Compound	Space group	System	Theory	Remark	Result
monoclinic HgCd₂Te₃ (mercury cadmium telluride)	Cc	-	r2SCAN+rVV10	without LO-TO splitting	ω_max(Γ) 155 cm^-1
monoclinic Bi₄V₂O₁₁ (bismuth vanadium oxide)	Cm	-	r²SCAN	-	highest polar longitudinal optical phonon frequency 959 cm^-1
orthorhombic TaPd₂ intermetallic	Immm	-	r²SCAN	without LO-TO splitting	ω_max(Γ) 205 cm^-1
orthorhombic LuFeO₃	-	absolute temperature 300 K	r2SCAN+U	-	phonon thermal conductivity 4.7 W/(m·K); isotope-pure lattice thermal conductivity (LTC) 4.7 W/(m·K); κ_lat (grain size 100 nm) 3.2 W/(m·K); thermal diffusivity of the lattice 1.6 mm²/s; isochoric volumetric heat capacity 2.99 MJ/(m³ K); Cv-weighted anharmonic phonon linewidth as % of frequency 2.7
delafossite CoPdO₂	-	-	r2SCAN+U	-	S11 + S12 at 0 K 2.44 1/TPa; 0 K compliance matrix element S13 -0.52 1/TPa; 0 K compliance matrix element S33 1.90 1/TPa
orthorhombic RbGd₂CuSe₄ (rubidium gadolinium copper selenide)	Cmcm	-	r2SCAN+rVV10 and PBEsol	-	position of the strongest infrared absorption band 166 cm^-1; band strength A of the most intense IR absorption 399 km/mol; total infrared absorption intensity 1642 km/mol; highest polar longitudinal optical phonon frequency 213 cm^-1
triclinic Tl₂CN₂	P-1	-	r2SCAN+rVV10	-	phonon free energy Fph(50 K) 71 meV/atom; phonon free energy Fph(100 K) 64 meV/atom; phonon free energy Fph(200 K) 41 meV/atom; phonon free energy Fph(298 K) 9 meV/atom; phonon free energy Fph(600 K) -124 meV/atom; phonon free energy Fph(1000 K) -354 meV/atom
monoclinic Y₂Te₃ (yttrium telluride)	C2/m	absolute temperature 600 K	r2SCAN+rVV10	-	phonon thermal conductivity along the a axis 1.8 W/(m·K); κph ∥ b 1.6 W/(m·K); lattice part of the thermal conductivity along c 1.5 W/(m·K)
rhombohedral ordered Mg₀.₅Cd₀.₅Te₀.₅Se₀.₅	R3m	-	r2SCAN+rVV10 and r2SCAN	signs depend on the cell's orientation	piezo constant e15 0.04 C/m²; piezo constant e22 0.13 C/m²; piezo constant e31 0.09 C/m²; piezo constant e33 -0.25 C/m²
Ba2HfP2N6	R-3m	-	r²SCAN	-	ion-clamped dielectric constant 5.51; ionic dielectric constant 13.3; refractive index 2.35; birefringence magnitude 0.358; normal-incidence reflectance below the band gap 0.162; electronic polarizability 23.7 Å³ per formula unit
triclinic ordered Ga₁.₇₅Al₀.₂₅O₃	P-1	absolute temperature 600 K	r²SCAN	-	phonon frequency below which 50% of the heat is carried 71 cm^-1; phonon frequency below which 90% of the heat is carried 160 cm^-1
BaSrCa2Se4	P2/m	-	HSE	-	ion-clamped dielectric constant 4.87; refractive index 2.21; birefringence magnitude 0.009; normal-incidence reflectance below the band gap 0.142; electronic polarizability 31.6 Å³ per formula unit
perovskite BiInO₃	Pna2₁	-	r²SCAN	signs depend on the cell's orientation	r33 Pockels coefficient 9.72 pm/V; r13 Pockels coefficient 2.36 pm/V; r51 Pockels coefficient 2.25 pm/V; r23 Pockels coefficient 2.00 pm/V; r42 Pockels coefficient -0.42 pm/V
orthorhombic KAs (potassium arsenide)	P2₁2₁2₁	-	r2SCAN+rVV10 and r2SCAN	-	maximum energy harvesting figure of merit 0.56 GPa
monoclinic La₃Si₂O₈Cl	C2/c	holes in the valence band	r2SCAN + SOC	The holes are so heavy that they may hop rather than move in bands, which the calculation assumes	thermoelectric power at 300 K and a carrier density of 1e+18 cm⁻³ 728 μV K⁻¹; thermoelectric power at 300 K and a carrier density of 1e+19 cm⁻³ 529 μV K⁻¹; thermoelectric power at 300 K and a carrier density of 1e+20 cm⁻³ 332 μV K⁻¹; thermoelectric power at 300 K and a carrier density of 1e+21 cm⁻³ 141 μV K⁻¹
trigonal KInBr₃ (potassium indium bromide)	P-3	holes in the valence band	r2SCAN + SOC	-	thermoelectric power at 600 K and a carrier density of 1e+18 cm⁻³ 692 μV K⁻¹; thermoelectric power at 600 K and a carrier density of 1e+19 cm⁻³ 494 μV K⁻¹; thermoelectric power at 600 K and a carrier density of 1e+20 cm⁻³ 296 μV K⁻¹; thermoelectric power at 600 K and a carrier density of 1e+21 cm⁻³ 101 μV K⁻¹